First-principles data

crystal, space group, system, theory, remark, result
baddeleyite-type HfO2, -, "C_O-La_Hf associate, charge 0, spin 1/2, on the O site with 4 Hf at a mean 2.20 Å, about C1 symmetry, nucleus: Hf with 6 O at 2.02 to 2.21 Å and 1 C at 2.49 Å, 2.49 Å from the atom with the most spin", DD-PBE0 on HSE06 geometries, -, integrated spin magnetization in the atom's Voronoi volume 0.059 electrons
the gas-phase dissociative ionization e⁻ + Sc(NMe2)2(OH) → Sc(NMe2)2⁺ + OH + 2 e⁻, -, -, PBE0-D3(BJ)//ωB97X-D3(BJ), not checked against measurements, reaction threshold energy from thermochemistry at 0 K 10.66 eV
amorphous oxide of In and Ga in the atomic ratio 1:2, -, "In atom (bonded to 6 O at 2.03 to 2.30 Å), quenched, defect-free, sample ID 4", HSE06 on r2SCAN geometries, "such values missed their lab check, which had only other elements; a learned potential made the glass", ¹¹⁵In nuclear quadrupole coupling constant (C_Q) 226 MHz
melt-quenched amorphous InGaZnO4 (quench rate 270 K/ps), -, "O atom (neighbours Zn at 1.90 Å (which has 4 O), In at 2.00 Å (3 O), In at 2.07 Å (5 O); 3.54 Å from the defect) at an O vacancy holding one H (charge 0; as H on metal; the missing O was bonded to 1 In and 3 Zn; nearest metals Zn at 1.9 Å, Zn at 2.1 Å, Zn at 2.3 Å, In at 2.5 Å and Ga at 3.7 Å)", LAK on r2SCAN geometries, not checked against measurements; a learned potential made the glass; the structure isn't a minimum in HSE06; this form is never the stable one in HSE06, contact hyperfine parameter for O-17 -52.9 MHz; ¹⁷O hyperfine tensor eigenvalue closest to zero -41.5 MHz; intermediate-magnitude principal value of the ¹⁷O hyperfine tensor -42.1 MHz; principal value of A(¹⁷O) with the largest magnitude -75.2 MHz
Al, Fm-3m, "kink in the B step (close-packed, with a triangular microfacet) on the (111) surface, unreconstructed, from the vicinal (17 19 9) surface with kinks 12.8 Å apart and terraces 8.2 Å wide", RPBE on rescaled PBEsol geometries, the same calculation in r2SCAN+rVV10 missed its lab check; not converged with the slab's thickness or the k-mesh, kink energy 43 meV; average thermal kink spacing estimated at 25 °C for non-interacting kinks 1.0 nm; average thermal kink spacing estimated at 200 °C for non-interacting kinks 0.69 nm; average thermal kink spacing estimated at 400 °C for non-interacting kinks 0.58 nm
amorphous oxide of In and Ga in the atomic ratio 1:1, -, "O atom (neighbours Ga at 1.83 Å (which has 4 O), Ga at 1.92 Å (4 O), Ga at 1.96 Å (3 O); 3.3 Å from the defect) at an O vacancy (charge 0; the missing O was bonded to 3 In and 1 Ga; nearest metals Ga at 1.6 Å, In at 2.1 Å, In at 2.6 Å, In at 2.6 Å and Ga at 3.6 Å)", DFT-r2SCAN, not checked against measurements; a learned potential made the glass; with the core hole its sign may differ, initial-state contribution to the O 1s binding energy shift from the average over O atoms in the defect-free film 0.73 eV; initial-state O 1s core-level binding energy shift relative to the same atom in the defect-free structure -0.35 eV
"Ta(CH3)3Cl2/Al3Ta(110) (Al termination, CH3 precoverage 7.2 nm⁻²)", -, lateral cell area: 1.4 nm², r2SCAN+rVV10//rev-vdW-DF2, the same calculation in rev-vdW-DF2 missed its lab check on clean surfaces; the layer has a lower arrangement that the search missed; it binds differently on the clean surface, adsorption energy penalty vs. the clean surface (positive = weaker binding) 0.11 eV
hydrogen-passivated Si0.5Ge0.5(100)-2×1 surface (one H on each dimer atom), -, "C atom (in C6H18AlN3; bonded to 3 H and N; C-N 1.46 Å; one of 4 alike) of reacted Al(NMe2)3 (inserted into a surface Ge-Si bond), surface coverage 0.82 nm⁻²", r2SCAN+rVV10, one random arrangement of the alloy; other products may be lower, shortest C-H bond distance 1.09 Å; maximum bond distance r_max(C–H) 1.10 Å; height z (z = 0 at the top heavy atom of the adsorbate-free surface) 3.2 Å
"trimethylsilylated α-cristobalite SiO2(101) (2.4 OSiMe3/nm², 2.4 OH/nm²)", -, "O atom (in O2S; bonded to S, and to Si of the surface) of reacted SO2 (turned into CH3O2S (with CH3 from the slab, on Si)), surface coverage 0.61 nm⁻²", r2SCAN on r2SCAN+rVV10 geometries, one of several forms of this termination; other products may be lower, "Bader atomic charge q(O) in the electronic ground state -1.43 e; final-state Bader charge of O, including the core-hole charge -0.83 e; adsorbate Bader electron gain in the core-hole state (overstates charge transfer) 0.31"
alpha-Al2O3, -, "Pt_Al defect, charge state -3, off-center Pt, free-carrier scattering neglected, defect concentration 1×10²⁰ cm⁻³, directionally averaged", PBEsol (partly with r2SCAN force constants) + T-matrix and Boltzmann transport, the same calculation in r2SCAN missed its lab check on dopants that give free carriers; may not be converged in the phonon mesh, lattice thermal conductivity at 300 K with defect scattering from the mass difference only 25.8 W m-1 K-1
amorphous ZrO2, -, "reaction Zr-O + HBr → Zr-Br + H-O of one molecule with one Zr-O bond, at one 1.96 Å bond picked for a low transition state, with the attacked Zr bonded to 6 O, and the leaving O to 2 Zr at an angle of 146° to the bond", r2SCAN+rVV10, not checked against measurements; a learned potential made the glass; other bonds change too; the search is unsure in glasses with a metal, energy of the molecular precursor state relative to the gas-phase molecule plus the empty glass 1.17 eV
single Sn_Ti substitutional defect in the first atomic layer of C54-TiSi2(131) with mixed Si/Ti termination, -, axis convention a < b < c, rev-vdW-DF2, -, perpendicular height of tin measured from the outermost atoms of the clean surface 0.36 Å; deviation of the tin atom from the regular lattice position 0.42 Å; Sn–Si nearest-neighbour distance 2.81 Å; Sn–Ti nearest-neighbour distance 3.22 Å; Bader charge on Sn 0.26 e; maximum host-atom displacement 0.32 Å
"O vacancy close to the SiO2/Si0.5Ge0.5(001) interface, with unstrained Si0.5Ge0.5", -, "layer: amorphous SiO2, distance from interface 1: 0.0 Å, bonded atoms: 2 Si", HISS, one site in one model; the same calculation in HSE06 missed its lab check, U_eff = E(q+1) + E(q−1) − 2E(q) at q = -1 -2.22 eV
dissociation step *CCN → *CN + *C on the (111) facet of NiSi terminated by both Ni and Si, -, -, harmonic transition-state theory on r2SCAN+rVV10//rev-vdW-DF2, the same calculation in rev-vdW-DF2 missed its lab check on barriers; the surface itself rearranges, "common logarithm of the rate constant of the back reaction in s⁻¹ per site, at 300 °C and unit coverages -1.8"
gaseous PtMe2, -, name: dimethylplatinum, binary-encounter-Bethe (BEB) theory on G0W0 levels//ωB97X-D3(BJ), not checked against measurements, peak value of the total electron ionisation cross-section Q_ion 15.0 Å²; electron energy at the ionization cross section maximum 69 eV
3C-SiC, F-43m, "Al on Si's site next to C on Si's site, 3C polytype, charge 0, spin 1/2, about Cs symmetry, nucleus: C with 1 C at 1.59 Å, 2 Si at 1.94 Å and 1 Al at 2.19 Å, with the most spin", PBEsol on HSE06 geometries, -, "isotropic HFCC for ¹³C 25.4 MHz; dipolar part of the ¹³C hyperfine interaction, (A∥ − A_iso)/2 27.8 MHz; integrated spin magnetization in the atom's Voronoi volume 0.292 electrons"
cubic GaAs, -, "Cl_As defect, net magnetization 1 μB (q = +1), 0 μB (q = 0)", DFT-r2SCAN, one charge is never the lowest (negative U); one vibration describes it poorly; such values missed their lab check, "effective phonon energy at charge +1, +1/0 configuration coordinate 11 meV; effective phonon energy at charge 0, +1/0 configuration coordinate 16 meV"
β-Si3N4(0001) with 6.0 NH2 and 6.0 NH per nm², -, "etch step (*N)ZrF3 + HF(g) + H2O(g) → *NH + H2O(g) + ZrF4(g) (HF breaking the last Zr-N back bond, with H2O as the proton's relay; once the site has reacted with 2 HF; Zr in place of the reacting Si atom; the site also has a dative bond to *NH2), 1.50 nm² cell", HSE06-D3(BJ)//r2SCAN+rVV10, r2SCAN+rVV10 missed its lab check on barriers; a higher saddle may lie on the way, "energy barrier from the adsorbed reactants to the transition state 1.10 eV; ΔE‡ measured from the separated reactants -0.37 eV; reverse barrier from the adsorbed products 1.59 eV; overall Ea (max. rise from any state to a later one, incl. desorption) 2.47 eV"
transition state of the gas-phase oxygen transfer CuI + N2O → CuOI + N2, -, "2-step triplet route, step 1", ωB97X-D3(BJ), -, N–O separation for the bond that undergoes scission in the reaction 1.24 Å; Mayer bond order of the N–O bond broken in the reaction 1.49; Cu-O bond distance (bond that forms during the reaction) 2.68 Å; MBO(Cu–O) for the bond formed during the reaction 0.21
diamond-cubic Ge, -, "N_Ge-V_Ge associate, at the measured lattice, charge 0, spin 1/2, about Cs symmetry, nucleus: Ge with 3 Ge at 2.45 to 2.47 Å, with the most spin", DD-PBE0 on HSE06 geometries, probably depends on the cell's size; sensitive to the k-mesh, integrated spin magnetization in the atom's Voronoi volume 0.274 electrons
amorphous In-Ga-Zn oxide (In:Ga:Zn = 1:3:6), -, "In atom (bonded to 5 O; to 6 O without the defect; 2.59 Å from the defect) at an O vacancy holding two H (charge +2; as one H on metal and a hydroxyl; the missing O was bonded to 3 In and 1 Zn; nearest metals In at 2.2 Å, In at 2.4 Å, Zn at 2.5 Å, In at 3.1 Å and In at 3.2 Å)", HSE06 on r2SCAN geometries, "such values missed their lab check, which had only other elements; a learned potential made the glass", ¹¹⁵In nuclear quadrupole coupling constant (C_Q) 271 MHz
CdTe, F-43m, "in shear on (110) along [1-10], other stresses relaxed", DFT-r2SCAN, past the first instability in r2SCAN, normal strain εn across the shear plane at γ = 49% -11.4 %; normal strain εn across the shear plane at γ = 52.5% -12.0 %; normal strain εn across the shear plane at γ = 56% -12.4 %; normal strain εn across the shear plane at γ = 59.5% -12.5 %; normal strain εn across the shear plane at γ = 61.3% -12.3 %; normal strain εn across the shear plane at γ = 63% -12.0 %
polar Pca2₁ Hf0.5Zr0.5O2 with cation-site La and anion-site F fractions of 12.5% and 6.25% respectively, -, "stress-free, Hf14Zr14La4O60F4 SQS supercell, one configuration", r2SCAN+rVV10, -, calculated density 7.898 g/cc; effective phonon frequency of the polar modes 284 cm⁻¹
a free-standing (110) film of 10 cation layers cut from zinc blende (F-43m) ZnO, -, "indexed on a 4.5 × 4.5 × 4.5 Å cell, 2×2 cell, with 3 HF taken up on each face per 58 Å² cell", one-shot HSE06 on r2SCAN+rVV10 orbitals and geometries, not checked against measurements; sensitive to the arrangement of H; the k-mesh can miss a band edge, ionisation energy (mean of both faces) 7.55 eV; EA (average of both surfaces) 4.78 eV; calculated band gap Eg (counting any surface states) 2.8 eV